{"compound": "a-InGaZnO4 (low density, 5.53 g/cc)", "system": "O atom (bonded to 2 Ga and 1 Zn at 1.84 to 1.98 Å), defect-free, quenched sample 4", "method": "DFT-r2SCAN", "remark": "such values missed their lab check; a learned potential made the glass", "C_Q(¹⁷O) [MHz]": 4.92, "EFG asymmetry parameter η": 0.87}